Calculated properties

Task: estimate the rev-vdW-DF2 result for SiH<sub>2</sub>Cl adsorbed on the C<sub>6</sub>H<sub>6</sub>-precovered, Si-terminated C54-TiSi<sub>2</sub>(111) surface (1.7 C<sub>6</sub>H<sub>6</sub>/nm²) (1.82 nm² cell).
Answer: net Bader charge on the adsorbate -0.42 e, work function change on adsorption 0.32 eV and highest harmonic wavenumber of the adsorbate 2064 cm-1

Q: What does rev-vdW-DF2 give for CC(O)CC(O)O on the (100) surface of iridium?
A: The net Bader charge on the adsorbate is -1.08 e, the work function change on adsorption (one adsorbate per 1.19 nm²) is 0.77 eV and the highest harmonic wavenumber of the adsorbate is 1764 cm-1.

Q: What does rev-vdW-DF2 give for Al(CH<sub>3</sub>)<sub>2</sub>Cl on Al-terminated Al<sub>3</sub>Ta(110) with 8.6 preadsorbed CH<sub>3</sub>O per nm² (1.4 nm² cell) (remark: an adsorbed state may be short-lived; the layer has a lower arrangement that the search missed)?
A: The net Bader charge on the adsorbate is 0.00 e, the work function change on adsorption is 0.31 eV and the highest harmonic wavenumber of the adsorbate is 3011 cm-1.

Q: What does rev-vdW-DF2 give for Co(CH<sub>2</sub>CHCH<sub>2</sub>)(CO)<sub>3</sub> on Si-terminated CoSi<sub>2</sub>(111) with 6.1 preadsorbed CH<sub>2</sub>CHCH<sub>2</sub> per nm² (1.49 nm² cell) (remark: the surface itself rearranges)?
A: The net Bader charge on the adsorbate is -0.03 e, the work function change on adsorption is 0.40 eV and the highest harmonic wavenumber of the adsorbate is 3133 cm-1.

Q: What does r2SCAN+rVV10 give for BCl<sub>3</sub> on clean Ru(10-10) (coverage 1.09 per nm², intact) (remark: at best metastable, as a reacted form is lower in r2SCAN+rVV10)?
A: The net Bader charge on the adsorbate is -0.62 e and the work function change on adsorption is -0.15 eV.

Task: estimate the rev-vdW-DF2 result for SiH2Cl2 adsorbed on Si-terminated TaSi2(10-12) precovered with 3.9 N(CH3)2 per nm² (1.53 nm² cell) (remark: an adsorbed state may be short-lived; it may split as it lands).
Answer: net Bader charge on the adsorbate -0.01 e, work function change on adsorption 0.26 eV and highest harmonic wavenumber of the adsorbate 2214 cm-1

Task: estimate the rev-vdW-DF2 result for atomic Zr adsorbed on Al-terminated D023-ZrAl3(110).
Answer: net Bader charge on the adsorbate 0.57 e, work function change on adsorption (one adsorbate per 1.47 nm²) -0.42 eV and highest harmonic wavenumber of the adsorbate 178 cm-1

Q: What does rev-vdW-DF2 give for Al(CH3)2Cl2 adsorbed on Al-terminated Ni2Al3(10-11)?
A: The net Bader charge on the adsorbate is -0.97 e, the work function change on adsorption (one adsorbate per 1.21 nm²) is 0.15 eV and the highest harmonic wavenumber of the adsorbate is 3010 cm-1.